First-principles data

CsAuF6 (R-3m), (11-20) surface, 16.1 Å film
functional: DFT-PBEsol
EA: 6.43 eV